Computed values

compound; symmetry; method; result
strontium uranate; Pbcm; r2SCAN; "mass density 7.22 g cm⁻³; formation energy with respect to competing phases 19 meV/atom; E_coh per atom 6.54 eV/atom"
ScNbRu₂ (111); Fm3̄m; r²SCAN+rVV10; surface energy per unit area 3.0 J m⁻²
TlAgCdTe₃; Cm; r²SCAN+rVV10; volume 35 Å^3/atom
Bi₄MgO₉; P2/c; r2SCAN; formation enthalpy -1.3 eV/atom
HfTi₅N₆; C2/m; r2SCAN; B0 284 GPa
CuRh₂Te₄ (310); Fd3̄m; r2SCAN; surface energy per unit area 0.7 J m⁻²
Sc₃Zr₂In₃; P6₃/mcm; r2SCAN; "surface energy weighted by Wulff facet area fractions 1.33 J m⁻²; proportion of the equilibrium particle surface occupied by the dominant facet type 31 %; Wulff shape flatness 1.025; elongation of the equilibrium crystal habit 1; sphericity of the Wulff shape 0.97; E_form (5 nm NP) -0.141 eV/atom"
La₂OSe₂; P2₁/c; HSE06; calculated bandgap 3.0 eV
Hg₃BeS₄; I4̄2m; HSE06; "Nv*K* for holes (HSE06) 2.2; mh* in the lightest direction (HSE06) 0.75 mₑ; HSE06 hole effective mass along the heaviest direction 0.78 mₑ; HSE06 minimum direct VB1–VB2 splitting near the VBM 0.01 eV; assured hole complexity factor calculated with the HSE06 hybrid functional 2.2; assured hole density-of-states effective mass (HSE06) 1.32 mₑ"
TiWC2; R-3m; r2SCAN; "rigidity modulus 230 GPa; tensile modulus 557 GPa"
Y₃Pd₄ (145̄0); R3̄; r2SCAN; "O adsorption energy (r2SCAN) -2.18 eV; *CO adsorption energy ΔE from r2SCAN -1.67 eV; r²SCAN adsorption energy difference ΔE_O − ΔE_CO -0.512 eV"
pyrochlore cadmium pyroantimonate; -; r2SCAN; net spin moment 0.0 μB per atom